DFT results

ScIn₂AlN₄ (space group Cmmm) by DFT-PBEsol => electron effective mass 0.16 electron masses
NaAsCO (space group R3m) by PBE0 => calculated band gap 4.34 eV
niobium diarsenide (space group C2/m) by PET-OMAD-S (machine-learned potential) => bulk modulus 123 GPa
In₂AlN₃ (space group P3̄m1), [0001], [112̄0] shear strain component = +4.5% by GW (G0W0@PBEsol) => calculated smallest direct gap 1.954 eV
graphite (C) (space group P63/mmc), -0.5% biaxial strain in the (0001) plane by GFN1-xTB (tight binding) => energy relative to the unstrained cell 2.033 meV/atom, mean in-plane stress, positive in tension -7.719 GPa
BeSO4 (space group I-4) by HSE03 => calculated smallest direct gap 8.895 eV
NiAs-type nickel monotelluride by RPBE (remark: doubtful) => mean Fermi velocity 4.530 10⁵ m/s
Ru2AlSi (space group P4/mmm) by WC (remark: doubtful: it includes the strain energy of another functional's geometry) => energy of mixing from RuAl and RuSi in the Pm-3m structure -55.41 meV/atom